Simulation summary

We ran transition-state theory on HSE06-D3(BJ)//r2SCAN+rVV10 on the reaction O-P(NMe2)2* + H2O → O-P(NMe2)(OH)* + HNMe2 (co-reactant's ligand exchange; following O-H* + P(NMe2)3 → O-P(NMe2)2* + HNMe2; the grafted P is bonded to one O of the surface) on (101) surface of α-cristobalite SiO2 with 4.9 Q³ silanols per nm² (computational cell spanning 1.63 nm^2) (remark: r2SCAN+rVV10 missed its lab check on barriers; a higher saddle may lie on the way; a lower path may exist) and found that its log10 surface reaction rate constant (s⁻¹, from the adsorbed state, 300 °C) is -2.3 and its log10 surface reaction rate constant (s⁻¹, from the adsorbed state, 400 °C) is 0.1.